Relaxed structures from a DFT study of the aqueous oxidation of the Si-Si bond of Si(OH)3-SiH2BH3⁻ (a cluster model of boron-doped silicon) by peracetic acid; 3 further explicit waters

They can include metastable forms and fragments. Learned potentials proposed many of the starting structures.

An intermediate (1 B, 2 C, 18 H, 9 O and 2 Si atoms, charge -1, singlet), relaxed in B3LYP-D4 in a continuum of water:
32
pbc="F F F"
B 4.188 -0.924 0.548
Si 2.609 -1.957 -0.198
Si 0.755 -0.479 -0.4
O -0.339 -0.227 -1.686
O 0.294 0.452 0.973
O 1.798 0.812 -1.031
O -0.235 -1.921 0.149
O -1.739 -1.818 0.156
C -2.258 -1.444 1.32
C -3.76 -1.466 1.293
O -1.593 -1.097 2.288
O 0.891 3.299 -1.198
O -2.59 1.228 -1.12
O -0.968 2.561 0.385
H 3.938 -0.602 1.716
H 4.343 0.101 -0.136
H 5.221 -1.603 0.503
H 2.253 -3.216 0.54
H 2.798 -2.454 -1.61
H 0.004 0.412 -2.329
H -0.238 -0.068 1.611
H -0.301 2.987 -0.278
H 2.705 0.756 -0.681
H -4.122 -1.992 2.188
H -4.153 -1.941 0.386
H -4.114 -0.423 1.345
H 1.298 2.379 -1.202
H 0.618 3.469 -2.113
H -3.265 0.74 -0.623
H -1.885 0.565 -1.336
H -1.71 2.146 -0.182
H -0.444 1.723 0.721

An intermediate (1 B, 2 C, 18 H, 9 O and 2 Si atoms, charge -1, singlet), relaxed in B3LYP-D4 in a continuum of water:
32
pbc="F F F"
B 3.787 -0.586 -1.542
Si 2.78 -1.477 -0.026
Si 0.648 -0.478 0.149
O 1.61 1.236 0.044
O -0.031 0.147 1.555
O -0.201 -0.004 -1.229
O -0.118 -2.108 0.278
O -1.588 -2.17 0.144
C -2.245 -2.157 1.312
C -3.706 -2.43 1.112
O -1.707 -1.956 2.388
O -1.571 2.413 1.549
O -0.583 2.332 -2.612
O 0.251 3.431 -0.239
H 3.774 0.645 -1.37
H 3.213 -0.854 -2.602
H 4.96 -0.972 -1.574
H 3.368 -1.289 1.347
H 2.611 -2.963 -0.126
H 2.356 1.205 -0.592
H -0.52 -0.531 2.062
H 1.111 2.118 -0.073
H -0.826 -0.667 -1.558
H -3.895 -3.474 1.412
H -4.01 -2.299 0.066
H -4.286 -1.77 1.772
H -1.035 1.584 1.611
H -1.55 2.796 2.439
H -1.527 2.379 -2.824
H -0.465 1.462 -2.158
H -0.136 3.219 -1.122
H -0.466 3.217 0.408
